Calculated properties

## SmYbHf2Si8C3N11 (P1)
HSE06 results
remark: 4f levels left out
calculated least direct gap: 2.16 eV

## TiNb2C3 (Immm), spin-orbit: if heavy
r2SCAN results
logarithmic mean energy of the phonons that couple in r2SCAN, with any correction for spin-orbit coupling: 33.6 meV
London penetration depth without defects in r2SCAN, with any correction for spin-orbit coupling: 41 nm
coherence length without defects in r2SCAN, with any correction for spin-orbit coupling: 80 nm
spread of the superconducting gap over the Fermi surface in r2SCAN, with any correction for spin-orbit coupling: 35 %
product of λ and the phonons' mean square energy in r2SCAN, with any correction for spin-orbit coupling: 1323 meV²